DFT results

r2SCAN predicts that Ta₄AlGe in No. 97 has a volumetric mass density of 13.53 g cm⁻³, a decomposition energy ΔEd (compound minus competing phases) of 43 meV atom⁻¹, a cohesive energy of 6.86 eV/atom and a DOS at the Fermi level of 0.53 per eV per atom.

r2SCAN gives ScZr4Te2Se6 in C2/m a volumetric mass density of 5.65 g cm⁻³, a decomposition energy ΔEd (compound minus competing phases) of 29 meV atom⁻¹, a cohesive energy of 5.09 eV/atom and a DOS at the Fermi level of 0.40 per eV per atom.